## unimolecular decomposition SbCl₂(NiPr₂)⁻ → Cl⁻ + SbCl(NiPr₂) in vacuum
ωB97M-V//ωB97X-D3(BJ) results
remark: not checked against measurements
dissociation energy at 0 K: 1.33 eV

## gas-phase dissociation Pt(vtms)(CO)2⁺ → Pt(vtms)(CO) + CO⁺, vtms: vinyltrimethylsilane
ωB97M-V//ωB97X-D3(BJ) results
remark: not checked against measurements
dissociation energy at 0 K: 7.54 eV

## the gas-phase dissociation NMe2Pr⁺ → nPr + NMe2⁺ (rearranged), parent molecule: N,N-dimethylpropylamine
ωB97M-V//ωB97X-D3(BJ) results
remark: not checked against measurements
dissociation energy at 0 K: 1.49 eV

## gas-phase reaction WCl₅(NiPr₂)⁻ → WCl₄(NiPr₂)⁻ + Cl
ωB97M-V//ωB97X-D3(BJ) results
remark: not checked against measurements; far from the other functionals
dissociation energy at 0 K: 2.72 eV

## gas-phase dissociation SeMe(OtBu)⁻ → Se(OtBu) + CH3⁻
ωB97M-V//ωB97X-D3(BJ) results
remark: not checked against measurements
dissociation energy at 0 K: 2.80 eV

## gas-phase dissociation TiEt4⁻ → TiEt3 + C2H5⁻
ωB97M-V//ωB97X-D3(BJ) results
remark: not checked against measurements
dissociation energy at 0 K: 3.52 eV

## gas-phase dissociation GaCp3⁻ → GaCp2⁻ (rearranged) + Cp
ωB97M-V//ωB97X-D3(BJ) results
remark: not checked against measurements
dissociation energy at 0 K: 0.53 eV

## gas-phase dissociation Cu(acac)(PMe3)⁺ → Cu(acac)⁺ + PMe3, acac: acetylacetonato
ωB97M-V//ωB97X-D3(BJ) results
remark: not checked against measurements; the double hybrid and the other functionals disagree
dissociation energy at 0 K: 2.85 eV

## gas-phase dissociation IrCp(CO)(NCMe)⁻ → IrCp(NCMe)⁻ + CO, NCMe: acetonitrile
ωB97M-V//ωB97X-D3(BJ) results
remark: not checked against measurements; far from the other functionals; the ion may have a lower form
dissociation energy at 0 K: 1.44 eV

## gas-phase dissociation Hf(CF3)(NMe2)3⁺ (rearranged) → Hf(NMe2)3 + CF3⁺
ωB97M-V//ωB97X-D3(BJ) results
remark: not checked against measurements
dissociation energy at 0 K: 6.75 eV

## the gas-phase dissociation Co(OAc)3⁺ → Co(OAc)2⁺ + OAc
ωB97M-V//ωB97X-D3(BJ) results
remark: not checked against measurements; far from the other functionals
dissociation energy at 0 K: 1.74 eV

## gas-phase dissociation Sc(OEt)3⁻ → Sc(OEt)2 + OEt⁻
ωB97M-V//ωB97X-D3(BJ) results
remark: not checked against measurements
dissociation energy at 0 K: 3.45 eV

## gas-phase dissociation SbMe2(NHtBu)⁻ → SbMe2⁻ + NHtBu
ωB97M-V//ωB97X-D3(BJ) results
remark: not checked against measurements; the ion is at best metastable
dissociation energy at 0 K: 1.01 eV

## gas-phase dissociation BMe2(OPh)⁺ → BMe(OPh)⁺ + CH3
ωB97M-V//ωB97X-D3(BJ) results
remark: not checked against measurements
dissociation energy at 0 K: 1.81 eV

## the gas-phase dissociation Ti(NEt2)4⁺ → Ti(NEt2)3 + NEt2⁺ (rearranged)
ωB97M-V//ωB97X-D3(BJ) results
remark: not checked against measurements
dissociation energy at 0 K: 1.65 eV

## gas-phase dissociation SbH(iPr)2⁺ → Sb(iPr)2 + H⁺
ωB97M-V//ωB97X-D3(BJ) results
remark: not checked against measurements
dissociation energy at 0 K: 8.51 eV

## gas-phase dissociation MnCp(C2H4)(CO)2⁺ → MnCp(C2H4)(CO) + CO⁺
ωB97M-V//ωB97X-D3(BJ) results
remark: not checked against measurements; the double hybrid and the other functionals disagree; a ground state's spin is unsure
dissociation energy at 0 K: 8.81 eV

## gas-phase dissociation AsMe2(OiPr)⁻ → AsMe2⁻ + OiPr
ωB97M-V//ωB97X-D3(BJ) results
remark: not checked against measurements; the ion is at best metastable
dissociation energy at 0 K: 1.82 eV

## gas-phase dissociation WCl5(py)⁺ → WCl4(py) + Cl⁺, py: pyridine
ωB97M-V//ωB97X-D3(BJ) results
remark: not checked against measurements; far from the other functionals
dissociation energy at 0 K: 7.55 eV

## the gas-phase dissociation Co(CO)(NO)(NMe3)⁺ → Co(CO)(NMe3)⁺ + NO
ωB97M-V//ωB97X-D3(BJ) results
remark: not checked against measurements; the double hybrid and the other functionals disagree; spin-contaminated
dissociation energy at 0 K: 0.80 eV

## gas-phase dissociation NbF5(OMe2)⁻ → NbF5⁻ + Me2O
ωB97M-V//ωB97X-D3(BJ) results
remark: not checked against measurements
dissociation energy at 0 K: 0.56 eV

## gas-phase dissociation ScH(iPr)2⁻ (rearranged) → Sc(iPr)2 + H⁻
ωB97M-V//ωB97X-D3(BJ) results
remark: not checked against measurements
dissociation energy at 0 K: 2.94 eV

## gas-phase dissociation NbF5(py)⁺ → NbF5⁺ + pyridine, py: pyridine
ωB97M-V//ωB97X-D3(BJ) results
remark: not checked against measurements
dissociation energy at 0 K: 4.35 eV

## gas-phase dissociation Cu(allyl)2⁻ (rearranged) → Cu(allyl)⁻ + allyl
ωB97M-V//ωB97X-D3(BJ) results
remark: not checked against measurements
dissociation energy at 0 K: 2.78 eV

## gas-phase dissociation AsCl2(hmds)⁻ → AsCl(hmds) + Cl⁻, hmds: bis(trimethylsilyl)amido
ωB97M-V//ωB97X-D3(BJ) results
remark: not checked against measurements
dissociation energy at 0 K: 1.31 eV

## gas-phase dissociation MgCpCl⁺ → MgCl + Cp⁺
ωB97M-V//ωB97X-D3(BJ) results
remark: not checked against measurements
dissociation energy at 0 K: 3.14 eV

## gas-phase dissociation VH(NHMe)3⁺ → VH(NHMe)2⁺ + NHMe
ωB97M-V//ωB97X-D3(BJ) results
remark: not checked against measurements; unsure, as CCSD(T) disagrees
dissociation energy at 0 K: 3.49 eV

## gas-phase dissociation WHEt5⁻ (rearranged) → WEt5 + H⁻
ωB97M-V//ωB97X-D3(BJ) results
remark: not checked against measurements
dissociation energy at 0 K: 2.65 eV

## gas-phase dissociation In(allyl)Me2⁻ → InMe2⁻ + allyl
ωB97M-V//ωB97X-D3(BJ) results
remark: not checked against measurements
dissociation energy at 0 K: 1.32 eV

## gas-phase dissociation Sn(hmds)(OH)⁺ → Sn(hmds) + OH⁺, hmds: bis(trimethylsilyl)amido
ωB97M-V//ωB97X-D3(BJ) results
remark: not checked against measurements
dissociation energy at 0 K: 9.18 eV

## gas-phase dissociation Mo(C2Me2)(CO)5⁺ → Mo(CO)5 + MeC≡CMe⁺, C2Me2: 2-butyne
ωB97M-V//ωB97X-D3(BJ) results
remark: not checked against measurements
dissociation energy at 0 K: 3.38 eV

## gas-phase dissociation Nb(SiMe3)Cl4⁻ → NbCl4⁻ + SiMe3
ωB97M-V//ωB97X-D3(BJ) results
remark: not checked against measurements
dissociation energy at 0 K: 1.69 eV